{"formula": "GaAl3N4", "sg": "R-3m, No. 166", "case": "uniaxially strained by -1.5% along [1-100]", "xc": "PET-OMat-S (machine-learned potential)", "mean lattice thermal conductivity at 300 K [W/(m K)]": 16.44, "lattice thermal conductivity across the c axis at 300 K [W/(m K)]": 20.03, "lattice thermal conductivity along the c axis at 300 K [W/(m K)]": 9.248, "mean lattice thermal conductivity at 300 K with a single isotope of each element [W/(m K)]": 16.51}